DFT results

- C18H15Cl6NO5 [P1]: r2SCAN+rVV10 shortest H–N bond length 1.01 Å, shortest H–O bond length 1.01 Å, shortest C–H bond length 1.08 Å, shortest C–O bond length 1.23 Å, shortest C–N bond length 1.37 Å, minimum C–C interatomic distance 1.38 Å
- trigonal Y2MgZn6 [P-3m1, No. 164]: DFT-r2SCAN minimum Zn–Zn interatomic distance 2.56 Å, shortest Mg–Zn bond length 2.71 Å, shortest Y–Zn bond length 3.11 Å
- orthorhombic Ag3Au2Ge [Imma, No. 74]: DFT-r2SCAN shortest Ag–Ge bond length 2.49 Å, shortest Au–Ge bond length 2.69 Å, shortest Ag–Au bond length 2.85 Å
- triclinic Ti6PdN [P-1, No. 2]: DFT-r2SCAN shortest Ti–N bond length 2.01 Å, shortest Ti–Pd bond length 2.54 Å
- orthorhombic Cs(NH3)NH2 [Pnma, No. 62]: DFT-r2SCAN shortest N–H bond length 1.02 Å, shortest Cs–N bond length 3.02 Å
- hexagonal Mo2GeC [P6_3/mmc, No. 194]: DFT-r2SCAN shortest Mo–C bond length 2.13 Å, shortest Mo–Ge bond length 2.69 Å
- hexagonal HoAuGe [P6_3mc, No. 186]: DFT-r2SCAN shortest Au–Ge bond length 2.62 Å, shortest Ho–Ge bond length 2.96 Å
- Mg2VPt9 [P4/mmm]: DFT-r2SCAN minimum Pt–Pt interatomic distance 2.72 Å, shortest V–Pt bond length 2.72 Å, shortest Mg–Pt bond length 2.75 Å